[rev-vdW-DF2] α-cristobalite SiO2(101) with 4.9 single silanols per nm², band of the O-H stretch of OH bonded to Hf (the higher in wavenumber of 2 such; one mode per cell) at the reacting site after the step Hf-O-H* + SiCl4 → Hf-O-SiCl3* + HCl (earlier: HfCl4 binds at O-H and loses Cl as HCl, then H2O replaces the grafted group's Cl with OH, releasing HCl (three times)), 1.6 nm² cell (remark: such values missed their lab check in r2SCAN+rVV10; the product may have lower forms): harmonic wavenumber = 3735 cm-1
[rev-vdW-DF2] H-terminated Si(110) (apart from the reaction site), band of the antisymmetric Ge-H stretch of GeH3 bonded to Si (one mode per cell) at the reacting site before the step GeH3* → GeH* + H2(g) (at two bonded surface atoms (Si-GeH3 and Si-H)), lateral cell size 1.3 nm²: harmonic wavenumber = 2050 cm-1
[r2SCAN+rVV10] hydroxylated α-Al₂O₃(0001) (15.3 bridging OH/nm²), band of the rock of CH3 bonded to Si (mixed with the bend of OH bonded to two Al; the highest in wavenumber of 3 such; 3 modes per cell) at the reacting site after the step O-H* + SiMe3Cl → O-SiMe3* + HCl, lateral cell size 1.4 nm² (remark: such values missed their lab check in r2SCAN+rVV10; the product may have lower forms): harmonic wavenumber (intensity-weighted mean) = 834 cm-1, harmonic wavenumber with D in place of H = 697 cm-1
[PBEsol at r2SCAN's lattice] wurtzite GaN (P63mc), Al on Ga's site next to interstitial H, charge -1, Cs symmetry, local vibrational mode: the highest of 6: harmonic wavenumber = 1490 cm-1
[rev-vdW-DF2] (0001) face of beta-Si₃N₄ carrying 6.0 NH₂ sites and 6.0 NH sites per nm², band of the N-H stretch of weakly hydrogen-bonded NH bonded to two Si (one mode per cell) at the reacting site before the step N-H* + Hf(NMe2)4 → N-Hf(NMe2)3* + HNMe2, lateral cell size 1.5 nm² (remark: such values missed their lab check in r2SCAN+rVV10): harmonic wavenumber = 3260 cm-1
[rev-vdW-DF2] hydroxylated monoclinic HfO2(-111), with 2.3 terminal OH and 2.3 bridging OH per nm², band of the bend of OH bonded to two Hf (the 2nd highest in wavenumber of 4 such; one mode per cell) at the reacting site before the step (O)2HfCl2* + H2O → (O)2HfCl(OH)* + HCl (earlier: HfCl4 binds at O-H and loses Cl as HCl, then the grafted group loses Cl as HCl to another O-H), 1.3 nm² cell (remark: such values missed their lab check in r2SCAN+rVV10): harmonic wavenumber = 982 cm-1